RbLaCl4 (Pnma, no. 62); r²SCAN+rVV10; quadrupole coupling size (La): 15.1 MHz; highest NQR line (La): 3.00 MHz
LiAlSiO4·H2O (Pna21); r²SCAN; quadrupole coupling size (Al): 2.54 MHz; highest NQR line (Al): 0.742 MHz; field gradient Vzz (Si): -0.68 ×10²¹ V/m²; field gradient's asymmetry (Si): 0.46
MgHfPd2Ga2 (P-3m1, no. 164); r²SCAN; quadrupole coupling size (Hf): 479 MHz; highest NQR line (Hf): 103 MHz; field gradient Vzz (Pd): 10.7 ×10²¹ V/m²; field gradient's asymmetry (Pd): 0.00; quadrupole coupling size (Pd): 170 MHz; highest NQR line (Pd): 51.1 MHz
CuIBr3 (P-1, no. 2); r²SCAN+rVV10; quadrupole coupling size (I): 2353 MHz; highest NQR line (I): 686 MHz
ZrV2B2 (I4/mmm, no. 139); r²SCAN; quadrupole coupling size (V): 2.73 MHz; highest NQR line (V): 0.586 MHz; field gradient Vzz (B): -0.53 ×10²¹ V/m²; field gradient's asymmetry (B): 0.00; quadrupole coupling size (B): 0.518 MHz; highest NQR line (B): 0.259 MHz
Ti6MoBi2 (P-62m); r²SCAN; quadrupole coupling size (Bi): 154 MHz; highest NQR line (Bi): 25.7 MHz
La6CoIrIn2 (I4/mmm, no. 139); r²SCAN; quadrupole coupling size (In): 18.6 MHz; highest NQR line (In): 3.10 MHz
LaNiCN (P4/nmm, no. 129); r²SCAN; quadrupole coupling size (Ni): 9.66 MHz; highest NQR line (Ni): 4.83 MHz; field gradient Vzz (C): -1.03 ×10²¹ V/m²; field gradient's asymmetry (C): 0.00; field gradient Vzz (N): 2.04 ×10²¹ V/m²; field gradient's asymmetry (N): 0.00